DFT results

Pt3TeS2Se3, sheet by LDA -> conduction band minimum below the vacuum level 4.51 eV
zirconium disulphide, free-standing 2D crystal, +1.5% uniaxial strain along a shortest lattice vector, other dimensions held by LDA -> conduction band minimum below the vacuum level 5.50 eV
MoSSe, free-standing 2D crystal, +0.5% uniaxial strain in its plane, at right angles to a shortest lattice vector by PBE (remark: doubtful) -> conduction band minimum below the vacuum level 4.29 eV
Zr2P2ClBr, free-standing 2D crystal by HSE06 (remark: doubtful: the step to a band edge, which was taken from another method's bands, may not hold here) -> conduction band minimum below the vacuum level 3.63 eV